Simulation summary

crystal & case & theory & remark & 0 K thermochemical limit for the reaction [eV] \\
\hline
gas-phase negative ion formation via e⁻ + AsOF$_3$ → AsF$_3$ + O⁻ & - & ωB97M-V//ωB97X-D3(BJ) & not checked against measurements; unsure, as CCSD(T) disagrees & 1.14 \\
the gas-phase dissociative ionization e⁻ + Hnacnac → CH3NHC(CH2)CHC(CH3)NCH3⁺ (rearranged) + H + 2 e⁻ & parent molecule: N,N'-dimethyl-2,4-pentanediimine (enamine) & PBE0-D3(BJ)//ωB97X-D3(BJ) & - & 10.28 \\
gas-phase dissociative ionization e⁻ + Sc(OMe)2 → Sc(OMe) + OCH3⁺ (rearranged) + 2 e⁻ & - & ωB97M-V//ωB97X-D3(BJ) & not checked against measurements & 11.65 \\
the gas-phase dissociative ionization e⁻ + nPr → C2H5 + CH2⁺ + 2 e⁻ & parent molecule: propyl radical & CCSD(T)//ωB97X-D3(BJ) & not checked against measurements & 14.49 \\
electron-induced heterolysis of gas-phase Mo(C$_6$H$_6$) into the Mo anion and the C$_6$H$_6$ cation & - & PBE0-D3(BJ)//ωB97X-D3(BJ) & not checked against measurements & 9.65 \\
gas-phase dissociative ionization e⁻ + InMe3(PMe3) → InMe3⁺ + PMe3 + 2 e⁻ & - & r²SCAN-D4//ωB97X-D3(BJ) & not checked against measurements & 8.53 \\
the gas-phase ion-pair formation e⁻ + PtO(OH)2 → PtO(OH)⁺ + OH⁻ + e⁻ & - & B2GP-PLYP-D3(BJ)//ωB97X-D3(BJ) & not checked against measurements & 9.96 \\
gas-phase dissociative ionization e⁻ + Rh(hfac)(cod) → Rh(hfac)⁺ + cod + 2 e⁻ & cod: 1,5-cyclooctadiene, hfac: hexafluoroacetylacetonato & r²SCAN-D4//ωB97X-D3(BJ) & not checked against measurements & 12.04 \\
SbO(OH)⁺ + O + 2e⁻ channel in electron ionization of gaseous SbO$_2$(OH) & - & PBE0-D3(BJ)//ωB97X-D3(BJ) & not checked against measurements & 11.75 \\
electron-impact cracking of CH2FCH=CH2 gas to H⁺ + CH2FCHCH + 2e⁻ & parent molecule: 3-fluoropropene & r²SCAN-D4//ωB97X-D3(BJ) & - & 18.14 \\
the gas-phase dissociative electron attachment e⁻ + ZrCpBr → ZrCp⁻ + Br & - & r²SCAN-D4//ωB97X-D3(BJ) & not checked against measurements & 4.29 \\
gas-phase dissociative ionization e⁻ + BMe3(AsH3) → BMe3 + AsH3⁺ + 2 e⁻ & - & ωB97M-V//ωB97X-D3(BJ) & not checked against measurements & 9.77 \\
gas-phase dissociative ionization e⁻ + Mo(OEt) → Mo + OEt⁺ (rearranged) + 2 e⁻ & - & ωB97M-V//ωB97X-D3(BJ) & not checked against measurements & 9.27 \\
gas-phase ion-pair formation e⁻ + AlMe(OiPr) → Al(OiPr)⁺ + CH3⁻ + e⁻ & - & CCSD(T)//ωB97X-D3(BJ) & not checked against measurements & 9.87 \\
gas-phase ion-pair formation e⁻ + BMe2(O2CH) → BMe(O2CH)⁺ + CH3⁻ + e⁻ & - & r²SCAN-D4//ωB97X-D3(BJ) & not checked against measurements & 10.56 \\
electron attachment to an isolated Ir(SiH$_3$)(CO)$_4$ molecule with dissociation into neutral Ir(CO)$_4$ and the SiH$_3$⁻ anion & - & B2GP-PLYP-D3(BJ)//ωB97X-D3(BJ) & not checked against measurements & 1.86 \\